First-principles data

CoNi in R3̄m
functional: r2SCAN meta-GGA
net moment: 1.27 μB/atom
experiment: Co0.5Ni0.5 (alloy, fcc, Fm-3m): saturation moment per atom = 1.173 μB (298 K)